Computed values

| formula | symmetry | theory | mean distance from Mg to its 2 nearest neighbours [Å] |
|---|---|---|---|
| CaMg5Ge2O2 | Imm2 | r²SCAN | 2.133 |